DFT-PBE predicts that GeSiO4 (P-421m) has a bulk modulus of 234 GPa. PET-MAD-S 1.6 (machine-learned potential) predicts that Ga₂AlAs₂P (#119) has a bulk modulus of 69 GPa. PET-OMAD-S (machine-learned potential) predicts that Sn₄SSeTe₂ (#6) has a bulk modulus of 32 GPa. PET-OMat-S (machine-learned potential) predicts that Co₃NiSb₃As₅ (#6) has a bulk modulus of 108 GPa. MACE-MPA-0 (machine-learned potential) predicts that VCo₄Si₁₀ (#139) has a bulk modulus of 156 GPa. PET-OMAD-S (machine-learned potential) gives Ge3Si7 (R3m) a bulk modulus of 81 GPa. GFN1-xTB (tight binding) predicts that SiC (P63/mmc) has a bulk modulus of 198 GPa. Experiment gives SiC (β (cubic), F-43m) a bulk modulus of 224 GPa. rigid-ion Morse (force field) predicts that SnSiO₄ (#4) (remark: doubtful: it relaxed to a cell whose proportions differ from the given one's by over 8%) has a bulk modulus of 23 GPa. SevenNet-l3i5 (machine-learned potential) predicts that LaBiAl₂O₆ (#123) has a bulk modulus of 205 GPa. rev-vdW-DF2 predicts that bcc iron has a bulk modulus of 213 GPa. In the lab, it shows a bulk modulus of 170 GPa (α). MACE-MPA-0 (machine-learned potential) predicts that Zr3VCN3 (Amm2) has a bulk modulus of 227 GPa. DFT-PBEsol predicts that rock-salt LaAs (Fm-3m) has a bulk modulus of 71 GPa. As measured, it has a bulk modulus of 92 GPa. DFT-PBEsol predicts that Hg₄Se₃Te (#25) has a bulk modulus of 49 GPa. Stillinger-Weber (force field) gives Zn4Se3Te (Pmm2) a bulk modulus of 73 GPa. DFT-PBE predicts that PbTiO2Se (P4/mmm) (on the lattice of PbTiO2S) has a bulk modulus of 141 GPa. DFT-PBE gives CuGaTi₂O₆ (#146) a bulk modulus of 168 GPa.